Simulation summary

DFT-PBEsol predicts that Ba4P2O (space group Cmce) (remark: without LO-TO splitting) has a top optical phonon of 385 cm⁻¹. SCAN predicts that SrLaPt2P2 (space group P-3m1) (remark: doubtful: it includes the strain energy of another functional's geometry) has an energy of formation of -1.47 eV per atom. PET-OMat-S (machine-learned potential) predicts that TiNiGe (space group P-62m) has an energy of formation of -0.63 eV per atom. rVV10 predicts that TaZrS3Te (space group P3m1) (on the lattice of TaMoS3Te) (remark: doubtful) has a density of states within about 0.2 eV of the Fermi level of 0.926 states/eV per atom.